Computed values

KAlGe3O8 [P42/m]; r²SCAN+rVV10; net spin moment: 0.0 Bohr magnetons per atom